DFT results

With PBEsol, we obtain for PuTl<sub>3</sub> [Pm-3m] a net moment of 0.00 μB/atom. With rev-vdW-DF2, we obtain for Na<sub>2</sub>IrF<sub>6</sub> [P-31m] (at 5 GPa) a net moment of 0.11 μB/atom. With HLE17, we obtain for Rb<sub>2</sub>MoOCl<sub>5</sub> [I4mm] a net moment of 0.11 μB/atom. With PBEsol, we obtain for VBSbO [P4/nmm] a net moment of 0.63 μB/atom. With LDA (VWN), we obtain for CaMn<sub>2</sub>Sb<sub>2</sub> [P-3m1] (+2% biaxial strain in the (0001) plane) (remark: not the ground state) a net moment of 1.15 μB/atom. Calculations on Rh5Co [P4/mmm] (-1% uniaxial strain along [001]) with PBEsol yield a net moment of 0.00 μB/atom. With optB88-vdW, we obtain for La<sub>3</sub>Mn<sub>2</sub>N<sub>3</sub>P<sub>2</sub> [I4/mmm] a net moment of 0.33 μB/atom. Calculations on Rb<sub>4</sub>NiO<sub>4</sub> [C2/m] with r2SCAN+SOC yield a net moment of 0.22 μB/atom. Calculations on MnNi2 [P21/m] (-3% uniaxial strain along [100]) with r²SCAN (remark: doubtful: the cells may be in different spin or electronic states, so their differences needn't come from the stated change) yield a net moment of 0.00 μB/atom. Calculations on ZrNb<sub>3</sub>CrN<sub>5</sub> [Imm2] with r²SCAN yield a net moment of 0.21 μB/atom. Calculations on VFe2C [Pna21] (-0.75% uniaxial strain along [100]) with PBEsol yield a net moment of 0.28 μB/atom. With MS0, we obtain for Cr<sub>2</sub>Te<sub>2</sub>BrI [Pmm2] (spins alternating (010) planes) a net moment of 0.00 μB/atom. Calculations on MgCo6GaC2 [Fm-3m] (-3% uniaxial strain along [111]) with BEEF-vdW yield a net moment of 0.11 μB/atom. Calculations on LaCo [P63/mmc] with r²SCAN (remark: doubtful) yield a net moment of 0.29 μB/atom. Calculations on C<sub>8</sub>H<sub>5</sub>NiS<sub>5</sub> [P2<sub>1</sub>] (at 6 GPa) with AK13 yield a net moment of 0.05 μB/atom. With r²SCAN, we obtain for MgV<sub>5</sub>O<sub>12</sub> [C2] (-2% uniaxial strain along [100]) a net moment of 0.17 μB/atom. Calculations on Co<sub>3</sub>Ni<sub>3</sub>Cu<sub>2</sub> [Pmn2<sub>1</sub>] (+2.25% shear strain between [010] and [100]) with r²SCAN yield a net moment of 0.91 μB/atom. Calculations on CdOsCl6 [R-3] with r²SCAN yield a net moment of 0.25 μB/atom. Calculations on Ba<sub>2</sub>MnP<sub>2</sub>O<sub>8</sub> [C2/m] (-0.8% biaxial strain in the (001) plane) with HISS yield a net moment of 0.38 μB/atom. Calculations on KGdTe<sub>4</sub> [P4/nbm] with HSE06 yield a net moment of 1.17 μB/atom. With PBEsol+SOC, we obtain for Bi<sub>2</sub>MnAlO<sub>6</sub> [P4/mmm] a net moment of 0.35 μB/atom. With AM05, we obtain for NbRhCo<sub>4</sub> [F-43m] (spins up-up-down-down) a net moment of 0.00 μB/atom. Calculations on Rb2MgMnF6 [Fm-3m] (spins alternating (111) planes) with r²SCAN yield a net moment of 0.00 μB/atom. Calculations on FeRh2S4 [P-1] (+2% uniaxial strain along [001], other dimensions held) with PBEsol yield a net moment of 0.00 μB/atom. With TASK, we obtain for Ti<sub>3</sub>Pd<sub>2</sub>PtIn<sub>3</sub> [P-62m] a net moment of 0.27 μB/atom. With LDA, we obtain for Co<sub>6</sub>InO<sub>8</sub> [Fm-3m] a net moment of 0.47 μB/atom. With WC, we obtain for CoCu [P3m1] (at 2 GPa) a net moment of 0.77 μB/atom. Calculations on Co<sub>3</sub>Al<sub>2</sub> [P4/mmm] (+1% biaxial strain in the (001) plane) with LDA yield a net moment of 0.37 μB/atom. With r²SCAN, we obtain for ZnMoF<sub>6</sub> [R-3] a net moment of 0.25 μB/atom. With r2SCAN+SOC, we obtain for Pb2ErNbO6 [Fm-3m] a net moment of 0.30 μB/atom. With r²SCAN, we obtain for BaMoCl<sub>6</sub> [R-3] a net moment of 0.25 μB/atom. Calculations on Co<sub>3</sub>Cu<sub>7</sub> [Cm] (on the lattice of Rh3Cu7) with HSE06 yield a net moment of 0.62 μB/atom.